Computed values

Calculations on Sc4IrPd2Sn [R-3m] with r²SCAN yield a shear modulus of 36.5 GPa, a Young's modulus of 99.2 GPa, a Poisson ratio of 0.36, a density of 7.82 g/cm³, a hydrostatic bulk modulus of 117 GPa and a universal anisotropy index of 0.26.